| Formula | Space group | Case | Theory | Result |
|---|---|---|---|---|
| CV<sub>2</sub> | P-3m1 | +2% uniaxial strain along [0001] | HSE06 hybrid DFT | lowest optical phonon at the zone centre (negative if imaginary) 197.5 cm⁻¹ |
| Rb<sub>5</sub>AuO<sub>2</sub>Te | P4/mmm | - | DFT (PBEsol) | lowest optical phonon at the zone centre (negative if imaginary) 44.11 cm⁻¹; mean electronic relative permittivity 3.485; long-wavelength refractive index (mean over directions) 1.867 |